Simulation summary

Formula	Symmetry	System	Theory	Remark	Result	experiment
cubic AlLaO3	-	-1.5% uniaxial strain along [110]	GW (G₀W₀@PBE)	-	calculated band gap 4.62 eV	unstrained AlLaO3 (perovskite): band gap = 5.6 eV (d-state bandgap)
PbO	-	two-dimensional structure, +1.5% uniaxial strain in its plane, at right angles to a shortest lattice vector	GGA-PBE	-	mean distance to the nearest neighbour 2.343 Å; height between the outermost atoms 2.395 Å; shortest distance from Pb to its first shell of neighbours 2.343 Å; longest distance from Pb to its first shell of neighbours 2.361 Å; transverse strain in the plane -1.514 %	-
klockmannite CuSe	-	-	r²SCAN	-	lattice constant a 3.987 Å; lattice constant c 17.34 Å; density 5.948 g/cm³; mean distance to the nearest neighbour 2.364 Å; shortest distance from Se to its first shell of neighbours 2.302 Å; longest distance from Se to its first shell of neighbours 2.471 Å	a = 3.94, c = 17.26 Å (hexagonal), density = 5.99 g/cm³ (klockmannite, natural mineral)
Fe4Mn	I4/mmm, tetragonal	-	GGA-PBEsol	doubtful	magnetic moment 1.35 μB/atom	-
CaCdF4	Cmmm, orthorhombic	-	GGA-PBEsol	doubtful	hole mass (harmonic mean over directions) 2.338 m_e	-
Co3Pd3GeSi2	P-6, hexagonal	-	MACE-MPA-0 (machine-learned potential)	-	volume 12.9 Å³/atom	-
VZr4C5	R-3m, rhombohedral	-	PET-MAD-S 1.6 (machine-learned potential)	-	lowest optical phonon at the zone centre (negative if imaginary) 108.8 cm⁻¹	-
MoSSe	P63mc, hexagonal	+2.25% biaxial strain in the (0001) plane	PBE+D3(BJ)	-	volume 19.1 Å³/atom	-
GeSiC2	Pmm2	-	GGA-PBEsol	doubtful	lattice constant c 5.288 Å	-
Ge3Si3C	Cm	-	PET-MAD-S 1.6 (machine-learned potential)	-	bulk modulus 96 GPa	-
VInP2Br2	Pm, monoclinic	-	GW (G₀W₀@PBEsol)	-	calculated smallest direct gap 0.488 eV	-
NiCo6Cu	Pm, monoclinic	-	GGA-PBE	-	magnetic moment 1.29 μB/atom	-